Simulation summary

Calculations on cubic OsTcTi2 (space group No. 225) with r2SCAN yield a computed band gap of 0.0 eV.
Calculations on cubic Pt2Y (space group No. 227) with PBE yield a bulk modulus of 163 GPa.
With r2SCAN, we obtain for monoclinic SnPdF8 (space group No. 15) a net moment of 0.0 μB/atom.
With r2SCAN, we obtain for monoclinic OsNaSiO5 (space group No. 15) a net moment of 0.0 μB/atom.
With optB86b-vdW, we obtain for rhombohedral Pa (space group No. 166) a density of 15.58 g/cm³ and a states at Fermi level of 2.11 per eV per atom. As measured, Pa (I4/mmm) has a density of 15.4 g/cm³ (293 K, given as specific gravity).
Calculations on MgTa2Ni9 (space group R-3m) with r2SCAN yield an energy of formation of -0.3 eV/atom.
Calculations on EuRuIrAs2 (space group P4/nmm) with r2SCAN yield a bulk modulus of 92 GPa.
With r2SCAN+U, we obtain for cubic FeMnAcSrO6 (space group No. 216) an energy of formation of -2.7 eV/atom.